* transition state of fluorine in-diffusion at the silicon-terminated TaSi$_2$(10-12) surface, 4.9 F nm⁻² adsorbed layer with 5 atoms per cell, most weakly bound atom, between its lowest-energy site at depth 0 to 2.15 Å and that at depth 2.15 to 4.3 Å, other atoms of the layer left on the surface: rev-vdW-DF2 (remark: rough, as the saddle is mainly a motion of other atoms; the saddle leads to a state with a displaced host atom) smaller of the two fluorine normal-mode frequencies transverse to the reaction path with the host immobilized 268 cm^-1, higher of the two F vibrational frequencies perpendicular to the path (host atoms fixed) 285 cm^-1
* one additional F atom incorporated in an amorphous W$_{64}$B$_{20}$N$_{16}$ matrix, in one cell, at the highest saddle of the easiest endless path, with nearby atoms W 2.02, W 2.07, W 2.31, W 2.41 Å away: r2SCAN meta-GGA (remark: a learned potential made the glass; no mode is imaginary here, as the unstable one also moves the host) lowest of the three F vibrational frequencies with host atoms fixed 130 cm^-1, F local vibrational mode (LVM) frequency (middle of three, fixed host) 419 cm^-1, highest of the three F vibrational frequencies with host atoms fixed 561 cm^-1
* atomic F on the Si-terminated hexagonal MoSi2(10-11) surface, weakest-bound of 7 F_ads per cell (9.8 nm⁻²), lowest-energy site, the rest coadsorbed: rev-vdW-DF2 (remark: metastable, as a structure with a displaced host atom lies lower) lowest of the three vibrational frequencies of F (host atoms fixed) 98 cm^-1, median of the three fluorine vibration frequencies in the rigid-lattice approximation 151 cm^-1, highest of the three vibrational frequencies of F (host atoms fixed) 595 cm^-1
* subsurface F_i in ZrSi$_2$(021) (Si termination), axes c < a < b, 1.6 F atoms/nm², most stable site within 2.58 Å below the surface: rev-vdW-DF2 lowest of the three vibrational frequencies of F (host atoms fixed) 175 cm^-1, median of the three fluorine vibration frequencies in the rigid-lattice approximation 256 cm^-1, highest of the three vibrational frequencies of F (host atoms fixed) 391 cm^-1
* atomic fluorine adsorbed on the Ni–Si-terminated (010) surface of NiSi, axes b < a < c, the most weakly bound atom of an adsorbed layer of 5.2 F atoms/nm² (3 per cell), with the others left on the surface, most stable site: rev-vdW-DF2 lowest of the three vibrational frequencies of F (host atoms fixed) 76 cm^-1, median of the three fluorine vibration frequencies in the rigid-lattice approximation 141 cm^-1, highest of the three vibrational frequencies of F (host atoms fixed) 613 cm^-1
* atomic fluorine adsorbed on the Co–Si-terminated (110) surface of CoSi$_2$, weakest-bound of 4 F_ads per cell (4.9 nm⁻²), lowest-energy site, the rest coadsorbed: rev-vdW-DF2 lowest of the three vibrational frequencies of F (host atoms fixed) 70 cm^-1, median of the three fluorine vibration frequencies in the rigid-lattice approximation 125 cm^-1, highest of the three vibrational frequencies of F (host atoms fixed) 568 cm^-1